DFT results

formula; symmetry; system; functional; remark; result
PtTe; R3̄m, no. 166; Ca_Pt, dopant: Ca, 3.85%; HISS; -; average DOS within approximately ±0.4 eV of the Fermi level 0.369 states/eV per atom
Fe₂Zr₃Si₄; C2/m, no. 12; -; r2SCAN; -; shortest interatomic distance 2.230 Å
MgCd₄Se₅; I4̄, no. 82; (100)-oriented surface, 4.8 Å thick film; BEEF-vdW; -; CBM depth below vacuum 4.46 eV
Ca₂Pt₄AgGa₃; P4̄m2, no. 115; neutral Caᵢ, 40-atom host supercell, chemical potentials taken from the elemental phases; r2SCAN+SOC; doubtful: it includes the strain energy of another functional's geometry; E_f 1.31 eV
FePd5Cu6; Immm; (001) surface, 11.5 Å film; WC; -; "average DOS within approximately ±0.2 eV of the Fermi level 0.586 states/eV per atom; spin polarisation near the Fermi level -43.55 %; max. atomic spin moment ms 3.216 μB"
In2SnMoO8; Cmmm; neutral Sn-on-In antisite, 24-atom cell; PBEsol; doubtful; "net spin magnetic moment per cell 0.398 μB; max. atomic spin moment ms 0.378 μB"
Ge₂STe; Pmc2₁, no. 26; Ga_Ge (next to 1 S), 1/16 substitution; LDA; doubtful: it includes the strain energy of another functional's geometry; substitution energy E_sub -0.04 eV
Ba2IrNiZn6; R-3m; (11-20) surface, 9.9 Å film; HSE06; doubtful: it includes the strain energy of another functional's geometry; specific surface energy 0.95 J/m²
BeCd₃TeSe₃; R3m, no. 160; -; PBEsol; doubtful; static k value 11.1
La₂AgCu; Pmn2₁, no. 31; (010)-oriented surface, 22.4 Å thick film; HSE06; -; workfunction 2.43 eV
SrCu₇O₁₂; Im3̄, no. 204; Zn_Cu (4-fold site), 1/14 substitution; r2SCAN; -; average DOS within approximately ±0.4 eV of the Fermi level 0.419 states/eV per atom
Pb3Sn2HgTe6; Pm; Bi substituting for Pb (site 2 of 3), 1 in 6; r2SCAN; -; substitution energy E_sub 0.54 eV
ZrPtSSe₃; Pm, no. 6; 2D sheet, layer number N = 1; r2SCAN+D3(BJ); doubtful; hole effective mass mh* harmonically averaged over directions 0.361 m₀
LuCu₂O₄; I4₁/a, no. 88; neutral V_O, supercell of 28 atoms; r2SCAN; -; greatest distance moved by any host atom 0.241 Å
Sn2NiF6; P-3; (10-10) surface, 10.1 Å film; HSE03; -; CBM depth below vacuum 2.90 eV
AuAgCuIn₃; C2/m, no. 12; -; r2SCAN; -; "unit-cell parameter a 9.246 Å; b-axis length 5.607 Å; unit-cell parameter c 9.323 Å; density ρ 9.893 g/cm3; mean nearest-neighbour distance 2.760 Å; interaxial angle β in the conventional cell 97.99 deg"